With r²SCAN, we obtain for WRu2Al8 [C2/m] an average nearest-neighbor distance at the 11-coordinate Ru site of 2.699 Å.